Compound  Symmetry  Functional  Result
Ag3Au  I4/mmm  r2SCAN meta-GGA  states at the Fermi level per eV per atom of its element (Ag 4d) 0.040; states at the Fermi level per eV per atom of its element (Au 5d) 0.061
CrU2N3  Immm  r2SCAN meta-GGA  formation energy -1.4 eV per atom
Ca3Y4S8  C2/m  r2SCAN meta-GGA  electrons per atom (filled shells, Y 4d) 2.0; electrons per atom (filled shells, S 3p) 5.0; band centre from the Fermi level (filled shells, S 3p) -4.56 eV
Sr2AgAu3  Cm  r2SCAN meta-GGA  states at the Fermi level per eV per atom of its element (Sr 4d) 0.32; states at the Fermi level per eV per atom of its element (Ag 4d) 0.023; states at the Fermi level per eV per atom of its element (Au 5d) 0.038
V2FeNiIr2Al2  P-4m2  r2SCAN meta-GGA  electrons per atom (filled shells, Ir 5d) 8.0; band centre from the Fermi level (filled shells, Ir 5d) -4.05 eV; electrons per atom (filled shells, Al 3p) 2.6; band centre from the Fermi level (filled shells, Al 3p) -4.28 eV
SrCa2O3  P-3m1  HSE06 hybrid DFT  theoretical least direct gap 5.31 eV; theoretical band gap with spin-orbit coupling 4.99 eV
VCoRuIr  Pmmm  r2SCAN meta-GGA  elastic constant (C11) 380 GPa; elastic constant (C12) 213 GPa; elastic constant (C13) 234 GPa; elastic constant (C22) 373 GPa; elastic constant (C23) 203 GPa; elastic constant (C33) 399 GPa
Zn3In2F8  C2/m  r2SCAN+rVV10  elastic constant (C46) -3.9 GPa